Calculated properties

Experiment gives AuZn (Pm-3m) a linear thermal expansion coefficient of 19.9 10⁻⁶/K (298 K). Calculations on B2 AuZn with DFT-PBEsol yield a mean linear thermal expansion at 300 K in the full quasi-harmonic approximation by PBEsol of 33.4 10⁻⁶/K and a share of the other modes' expansion at 300 K that stiffening modes cancel, by PBEsol of 0.0 %. With DFT-PBEsol, we obtain for Pr2MgAu5Zn2 (R-3m) a mean linear thermal expansion at 300 K in the full quasi-harmonic approximation by PBEsol of 19.1 10⁻⁶/K, a share of the other modes' expansion at 300 K that stiffening modes cancel, by PBEsol of 0.0 % and a mismatch with 21 × 10⁻⁶/K of the mean linear thermal expansion at 300 K by PBEsol of 4.3 10⁻⁶/K. With DFT-PBEsol, we obtain for TbNiPdP2 (I-4m2) a mean linear thermal expansion at 300 K in the full quasi-harmonic approximation by PBEsol of 14.6 10⁻⁶/K and a share of the other modes' expansion at 300 K that stiffening modes cancel, by PBEsol of 0.0 %. Calculations on MgRuB (Fddd) with DFT-PBEsol yield a mean linear thermal expansion at 300 K in the full quasi-harmonic approximation by PBEsol of 6.6 10⁻⁶/K and a share of the other modes' expansion at 300 K that stiffening modes cancel, by PBEsol of 0.0 %. Calculations on TaH2 (Fm-3m) with PBEsol, fully quasi-harmonic yield a mean linear thermal expansion at 300 K in the full quasi-harmonic approximation by PBEsol of 5.9 10⁻⁶/K. With DFT-PBEsol, we obtain for PrMgPdZn3 (R3m) a mean linear thermal expansion at 300 K in the full quasi-harmonic approximation by PBEsol of 19.8 10⁻⁶/K, a share of the other modes' expansion at 300 K that stiffening modes cancel, by PBEsol of 0.0 % and a mismatch with 21 × 10⁻⁶/K of the mean linear thermal expansion at 300 K by PBEsol of 3.2 10⁻⁶/K. Calculations on YZn2Al6P8 (P3m1) with DFT-PBEsol yield a mean linear thermal expansion at 300 K in the full quasi-harmonic approximation by PBEsol of 4.8 10⁻⁶/K and a share of the other modes' expansion at 300 K that stiffening modes cancel, by PBEsol of 24 %. Calculations on MgCrHf2N4 (I-4m2) with PBEsol, fully quasi-harmonic yield a mean linear thermal expansion at 300 K in the full quasi-harmonic approximation by PBEsol of 8.0 10⁻⁶/K. With DFT-PBEsol, we obtain for Tm4RuHg2Tl (P4/mmm) a mean linear thermal expansion at 300 K in the full quasi-harmonic approximation by PBEsol of 15.9 10⁻⁶/K and a share of the positive part of the expansion at 300 K that modes with a negative Grüneisen parameter cancel, by PBEsol of 0.0 %. Calculations on ScReAl (Imma) with DFT-PBEsol yield a mean linear thermal expansion at 300 K in the full quasi-harmonic approximation by PBEsol of 8.5 10⁻⁶/K and a share of the other modes' expansion at 300 K that stiffening modes cancel, by PBEsol of 0.0 %. With DFT-PBEsol, we obtain for Zr5Ge3B (P63/mcm) a mean linear thermal expansion at 300 K in the full quasi-harmonic approximation by PBEsol of 7.8 10⁻⁶/K, a share of the other modes' expansion at 300 K that stiffening modes cancel, by PBEsol of 0.0 % and a mismatch with 8 × 10⁻⁶/K of the mean linear thermal expansion from 300 to 1000 K by PBEsol of 0.0 10⁻⁶/K. With PBEsol, fully quasi-harmonic, we obtain for LiTlI2 (I4/mcm) a mean linear thermal expansion at 300 K in the full quasi-harmonic approximation by PBEsol of 93.7 10⁻⁶/K. With PBEsol, fully quasi-harmonic, we obtain for antiperovskite Ni3ZnN a mean linear thermal expansion at 300 K in the full quasi-harmonic approximation by PBEsol of 10.8 10⁻⁶/K. With DFT-PBEsol, we obtain for MoCoB (Pnma) a mean linear thermal expansion at 300 K in the full quasi-harmonic approximation by PBEsol of 6.3 10⁻⁶/K and a share of the other modes' expansion at 300 K that stiffening modes cancel, by PBEsol of 0.0 %. With DFT-PBEsol, we obtain for NiAs-type NiPb a mean linear thermal expansion at 300 K in the full quasi-harmonic approximation by PBEsol of 15.8 10⁻⁶/K, a share of the other modes' expansion at 300 K that stiffening modes cancel, by PBEsol of 0.0 % and a mismatch with 21 × 10⁻⁶/K of the mean linear thermal expansion at 300 K by PBEsol of 6.6 10⁻⁶/K. With DFT-PBEsol, we obtain for Li3AcBi2 (P-3m1) a mean linear thermal expansion at 300 K in the full quasi-harmonic approximation by PBEsol of 22.5 10⁻⁶/K, a share of the other modes' expansion at 300 K that stiffening modes cancel, by PBEsol of 0.0 % and an adiabatic warming under pressure at 300 K by PBEsol of 11.9 K/GPa.